Simulation summary

unsupported 6-cation-layer Hf0.5Zr0.5O2 (111) slab cleaved from the monoclinic P21/c phase, Hf and Zr in alternate planes, bare, doped with 1 Ge for Hf per 49 Å² cell, dopants in the second cation layer; r2SCAN+rVV10 (remark: not checked against measurements); average effective coordination number (ECN) of germanium atoms 5.6; ⟨d_bond⟩ of Ge 1.914 Å; mean Ge Bader charge 2.51 e; bond-vector change averaged over bonds far from the dopants 0.02 Å